DFT results

| Crystal | Functional | Change in stacking fault energy per unit solute concentration [mJ/m² per at.%] | γ_SFE (pure host metal) [mJ/m²] | Lattice volume expansion per solute atom [Å3] |
|---|---|---|---|---|
| Ni in Ag | r²SCAN | 1.784 | 18.212 | -7.258 |
| Ru(Sn) solid solution | r²SCAN | -42.676 | 702.062 | 5.986 |
| Ru(Pd) solid solution | r²SCAN | -25.031 | 702.062 | 1.196 |
| Ru(Zn) solid solution | r²SCAN | -38.236 | 702.062 | 0.330 |